With scalar-relativistic PBE0, we obtain for an isolated neutral Ca–Br atom pair (energies in the center-of-mass system, collision at zero impact parameter, lowest state found) (remark: not checked against measurements) a distance of closest approach (at 1 eV) of 1.891 Å, a distance of closest approach (at 3 eV) of 1.811 Å, a distance of closest approach (at 10 eV) of 1.631 Å, a distance of closest approach (at 30 eV) of 1.379 Å, a distance of closest approach (at 100 eV) of 1.060 Å and a distance of closest approach (at 300 eV) of 0.793 Å.

With LAK on r2SCAN geometries, we obtain for an O atom (bonded to 1 Ga and 2 Zn at 1.81 to 1.94 Å) in amorphous Ga-Zn-O with Ga:Zn = 2:1 (quenched, defect-free, sample ID 1) (remark: such values missed their lab check; a learned potential made the glass) a quadrupole coupling C_Q of ¹⁷O of 4.75 MHz.

With HSE06 on r2SCAN geometries, we obtain for an In atom (bonded to 5 O; 2.72 Å from the defect) at interstitial H (charge +1; as a hydroxyl; nearest metals Ga at 2.4 Å, In at 2.7 Å, Zn at 2.9 Å, In at 2.9 Å and Zn at 3.2 Å) in amorphous InGaZnO<sub>4</sub> with a low mass density of 4.75 g cm⁻³ (remark: such values missed their lab check, which had only other elements; a learned potential made the glass) a quadrupole coupling C_Q of ¹¹⁵In of -222 MHz.

Calculations on the gas-phase ion-pair formation e⁻ + Mo(NtBu)2(OH)2 → Mo(NtBu)2(OH)⁺ + OH⁻ + e⁻ with r2SCAN-D4//ωB97X-D3(BJ) (remark: not checked against measurements) yield a thermochemical threshold energy at 0 K of 9.67 eV.